| Formula | Space group | System | Theory | F height above the topmost atom of the film [Å] | Shortest F–Ti adsorbate–substrate distance [Å] |
|---|---|---|---|---|---|
| orthorhombic TiSi$_2$ | Fddd | freestanding 2.98 nm thick membrane with (001) surface orientation, made, a < b < c, 14 atomic layers thick, ordered F adlayer on the top surface at 5.1 atoms/nm² | DFT (r2SCAN) | 1.80 | 1.80 |